DFT results

Co₃Ge₂SeS (R3m) | WC (remark: doubtful: the cell and its end members may not have kept one structure) | mixing energy relative to Co₃Ge₂Se₂ and Co₃Ge₂S₂ in the R3̄m structure: -2.928 meV per atom